Simulation summary

| Formula | Space group | Theory | Mean interband ε2 from 800 to 2500 nm |
|---|---|---|---|
| Ca3IrIn3Ge2 | P-62m | r²SCAN | 17 |